Simulation summary

[RPBE-D3//r²SCAN+rVV10] disilazane adsorbed on α-cristobalite SiO2(101) with 4.9 single silanols per nm², non-dissociative adsorption, θ = 0.61 nm⁻² (remark: the same calculation in r2SCAN+rVV10 missed its lab check): binding energy to the surface (negative if bound) = -0.60 eV
[HSE06-D3//r²SCAN+rVV10] H2S adsorbed on F-terminated Si(111), with one F on each top Si atom, non-dissociative adsorption, θ = 0.87 nm⁻² (remark: not checked against measurements; an idealized termination): binding energy to the surface (negative if bound) = -0.17 eV
[HSE06-D3//r²SCAN+rVV10] tBuNH2 adsorbed on fluorinated α-Al2O3(0001), with 15.3 bridging F per nm², coverage 0.73 per nm², intact (remark: not checked against measurements): binding energy to the surface (negative if bound) = -0.41 eV
[rev-vdW-DF2] CH3CHNCH3 adsorbed on the Ru(10-11) surface (remark: this method missed its lab check): ΔE_ads (negative for stable adsorption) = -2.28 eV, formation energy taking CH4(g), NH3(g) and H2(g) as reference states = 1.18 eV
[rev-vdW-DF2//r²SCAN+rVV10] GaEt3 adsorbed on fluorinated monoclinic HfO2(001), with 7.6 bridging F per nm², non-dissociative adsorption, θ = 0.95 nm⁻² (remark: not checked against measurements; one of several forms of this termination; the surface is metastable, as it has a lower form): binding energy to the surface (negative if bound) = -1.04 eV
[rev-vdW-DF2] SiMe3Cl adsorbed on Mo(110), with half a layer of O in threefold hollows (2×1), non-dissociative adsorption, θ = 0.89 nm⁻² (remark: not checked against measurements; at best metastable, as a reacted form is lower in r2SCAN+rVV10): binding energy to the surface (negative if bound) = -0.62 eV